{"compound": "180° domain wall of (100) orientation in HfO2 in its polar orthorhombic Pca2_1 structure", "system": "with the tetragonal pattern kept and the polar layers shifted by half a cell, strained across the polar axis by 0% along a and -3% along b", "method": "DFT-PBEsol", "remark": "not checked against measurements; the functionals may have ended in unlike forms of the wall", "E_DW [mJ/m²]": 533.3}
{"compound": "180° domain wall of (010) orientation in Hf0.929Ti0.071O2 in its polar orthorhombic Pca2_1 structure", "system": "with the tetragonal pattern reversed and the polar layers in register, which is locally Pbca, one random arrangement of 168 sites", "method": "HSE06 on r²SCAN+rVV10 geometries", "remark": "not checked against measurements", "E_DW [mJ/m²]": -12}